Simulation summary

## BaAu2Bi2 (P21/m)
r2SCAN+rVV10 results
imaginary part of the interband dielectric function at 3 eV: 13
imaginary part of the interband dielectric function at 5 eV: 6.7

## RhAuAl2 (Amm2)
DFT (r2SCAN) results
imaginary part of the interband dielectric function at 0.5 eV: 68
imaginary part of the interband dielectric function at 0.75 eV: 50
imaginary part of the interband dielectric function at 1 eV: 31
imaginary part of the interband dielectric function at 1.25 eV: 29
imaginary part of the interband dielectric function at 1.5 eV: 21
imaginary part of the interband dielectric function at 2 eV: 14

## YMo2Ge2C (P4/mmm, No. 123)
DFT (r2SCAN) results
imaginary part of the interband dielectric function at 0.5 eV: 35
imaginary part of the interband dielectric function at 0.75 eV: 32
imaginary part of the interband dielectric function at 1 eV: 30
imaginary part of the interband dielectric function at 1.25 eV: 25
imaginary part of the interband dielectric function at 1.5 eV: 23
imaginary part of the interband dielectric function at 2 eV: 24

## TaS3 (C2/m, No. 12)
r2SCAN+rVV10 results
imaginary part of the interband dielectric function at 3 eV: 7.2
imaginary part of the interband dielectric function at 5 eV: 11

## LaRh2GaSn (P4/nmm)
DFT (r2SCAN) results
imaginary part of the interband dielectric function at 3 eV: 9.2
imaginary part of the interband dielectric function at 5 eV: 5.7

## NbPd6Te (P4/mmm, No. 123)
DFT (r2SCAN) results
imaginary part of the interband dielectric function at 0.5 eV: 62
imaginary part of the interband dielectric function at 0.75 eV: 30
imaginary part of the interband dielectric function at 1 eV: 26
imaginary part of the interband dielectric function at 1.25 eV: 34
imaginary part of the interband dielectric function at 1.5 eV: 35
imaginary part of the interband dielectric function at 2 eV: 28

## ScIrSn (P63/mmc, No. 194)
DFT (r2SCAN) results
imaginary part of the interband dielectric function at 3 eV: 13
imaginary part of the interband dielectric function at 5 eV: 9.3

## Pd2BiAs (R-3m, No. 166)
DFT (r2SCAN) results
imaginary part of the interband dielectric function at 0.5 eV: 50
imaginary part of the interband dielectric function at 0.75 eV: 36
imaginary part of the interband dielectric function at 1 eV: 25
imaginary part of the interband dielectric function at 1.25 eV: 34
imaginary part of the interband dielectric function at 1.5 eV: 41
imaginary part of the interband dielectric function at 2 eV: 21